Simulation summary

ordered Cd0.75Zn0.25Te (Pmm2)
functional: MACE-MPA-0 (machine-learned potential)
Hill shear modulus: 13.52 GPa
VRH-averaged elastic modulus E: 36.08 GPa
maximum phonon frequency at Γ (simulation cell): 156.1 cm-1
ν (Hill average): 0.334
isotropic aggregate V_P: 3.162 km/s
speed of sound (shear waves, polycrystal): 1.578 km/s